Calculations on a surface Si atom (bonded to 4 Ni and Si, and to Cl and Mo of the adsorbate; level with the adsorbate-free surface's top heavy atom) beside intact adsorbed MoCl5 on clean NiSi(010) surface (indexed in Pnma with b as the shortest axis) (surface coverage 0.89 nm⁻²) with r²SCAN+rVV10 (remark: the thin slab distorts; the surface is metastable, as it has a lower form; partly dissociated, with a bond stretched by over 18%; at best metastable, as a reacted form is lower) yield a min. Si-Ni bond distance of 2.29 Å, a longest Si–Ni bond length of 2.41 Å, a r(Si-Si) of 2.43 Å, a d(Si–Cl_ads) of 2.21 Å and a d(Si–Mo_ads) of 2.90 Å.